Task: estimate the HSE06 result for a neutral H interstitial in KNiAu3C6N6 (P312) (34-atom cell).
Answer: computed largest energy gap near the Fermi level 1.014 eV, computed E_gap (HOMO-LUMO) 0.666 eV, total spin magnetic moment of the cell 3 Bohr magnetons and largest local magnetic moment (spin contribution) 1.721 Bohr magnetons